Calculated properties

crystal; space group; system; theory; remark; result
Pbcn HfO2 with Si on 6.25% of cation sites and uncompensated O vacancies on 1.56% of O sites; -; stress-free, one quasi-random Hf30Si2O63 cell; r²SCAN+rVV10; not checked against measurements; "minimum pseudocubic lattice parameter 4.918 Å; intermediate edge length of the pseudocubic cell 5.101 Å; longest pseudocubic axis 5.534 Å"
gas-phase reaction MoI3 + NH3 → MoI2(NH2) + HI; -; -; ωB97M-V//PBE0-D3(BJ); not checked against measurements; "ΔH_298K for the reaction 43.4 kJ mol⁻¹; ΔG (298 K, 1 bar) 41 kJ mol⁻¹; ΔG (500 K, 1 bar) 37 kJ mol⁻¹; ΔG (700 K, 1 bar) 33 kJ mol⁻¹"
Mo(110) (clean surface); -; "surface Mo atom (bonded to H and 10 Mo, and to 2 C of the adsorbate; 0.1 Å above the adsorbate-free surface's top heavy atom) beside reacted EtI (split into C2H5 (on Mo) and I (on Mo)), coverage 0.89 per nm²"; r²SCAN+rVV10; other products may be lower; "bond length d(Mo-H) 2.01 Å; lower end of the Mo–Mo bond-length range 2.73 Å; longest Mo–Mo bond length 3.18 Å; closest Mo–C contact distance to the adsorbate 2.36 Å; distance from Mo to its farthest bonded C neighbour in the adsorbate 2.51 Å"
a-InGaZnO (In:Ga:Zn = 1:2:1); -; "Zn atom (with a share of the trapped electrons; neighbours O at 1.97, 1.97 and 2.20 Å; nearest metal Zn at 2.47 Å; 3.68 Å from the defect) at interstitial H (charge -1; as a hydroxyl; nearest metals Ga at 2.5 Å, Ga at 2.6 Å, Ga at 2.6 Å, In at 2.7 Å and Ga at 3.4 Å)"; HSE06 on r²SCAN geometries; "such values missed their lab check; a learned potential made the glass; metals trap two of the electrons, and in HSE06 such forms are almost never as stable as charge +1; includes a lasting rearrangement of the glass"; "⁶⁷Zn quadrupolar coupling constant C_Q 24.4 MHz; asymmetry parameter η of the electric field gradient tensor 0.54"
product complex of the vapor-phase ligand redistribution MoO2I2 + Si2H6 → MoH(O)2I + SiH3SiH2I; -; singlet; PBE0-D3(BJ)//ωB97X-D3(BJ); not checked against measurements; enthalpy relative to the separated reactants at 298 K 35.0 kJ mol⁻¹
gas-phase reaction GaH2(OMe) → GaH3 + HCHO; -; -; ωB97M-V//PBE0-D3(BJ); "not checked against measurements; the saddle lies below the separated products"; "one-step enthalpic barrier at 298 K 142.0 kJ mol⁻¹; Δ‡G (one step, 298 K, 1 bar) 143 kJ mol⁻¹; Δ‡G (one step, 500 K, 1 bar) 144 kJ mol⁻¹; Δ‡G (one step, 700 K, 1 bar) 145 kJ mol⁻¹"
AlH(CH3)Cl adsorbed on Al/Co-terminated CoAl(110); -; -; detailed balance with unit sticking on r²SCAN+rVV10//rev-vdW-DF2; "the same calculation in rev-vdW-DF2 missed its lab check on binding energies; some starts fell apart, so it may be short-lived; the slab's lower magnetic state isn't used"; "common logarithm of the desorption rate coefficient k_des in s⁻¹ at 200 °C -14.4; common logarithm of the desorption rate coefficient k_des in s⁻¹ at 300 °C -9.0; common logarithm of the desorption rate coefficient k_des in s⁻¹ at 400 °C -5.2"
alpha-aluminium oxide; -; As_i center; DFT-r2SCAN; the guest may have taken a host atom's site; "arsenic Bader net charge at a total defect charge of +5 2.91 e; arsenic Bader net charge at a total defect charge of -3 -2.22 e"
hydroxylated wurtzite ZnO(0001) surface at a bridging OH coverage of 5.6 nm⁻²; -; "band of the bend of OH bonded to Mo and Zn (the lower in wavenumber of 2 such; one mode per cell) at the reacting site after the step O-H* + MoO2Cl2 → O-MoO2Cl* + HCl, 1.1 nm² cell"; r²SCAN+rVV10; "not checked against measurements; the slab has an unscreened polarization field; the product may have lower forms"; out-of-plane IR intensity per cell 20 km/mol
anatase titania; I4_1/amd; Si_O center; DFT-r2SCAN; -; "silicon Bader net charge at a total defect charge of +6 3.33 e; silicon Bader net charge at a total defect charge of +4 2.55 e"
layer-ordered wurtzite AlN with B on 16.7% of cation sites, all in every second (0001) cation layer; -; stress-free, Al40B8N48 cell; r²SCAN+rVV10; -; "volume/cation 19.35 Å³; c/a 1.588; mean internal coordinate u 0.3785"
the gas-phase dissociative electron attachment e⁻ + 4-CF3C6H4NH2 → C7H5F3N⁻ (SMILES [NH]c1ccc(C(F)(F)F)cc1) + H; -; parent molecule: 4-(trifluoromethyl)aniline; ωB97M-V//ωB97X-D3(BJ); not checked against measurements; 0 K thermochemical threshold energy 1.77 eV